crystal  system  theory  length of lattice vector a [angstrom]  c-axis length [angstrom]  mean dopant-site bond length (CN = 4) [angstrom]  change in average atomic volume [%]
stannite-type Cu2HgSnTe4  Li(Hg) center, 1-in-5 replacement  r²SCAN  6.233  12.34  2.745  -1.204